{"formula": "SiGe7", "sg": "P-43m", "xc": "GGA-PBEsol", "V/N [Å^3/atom]": 22}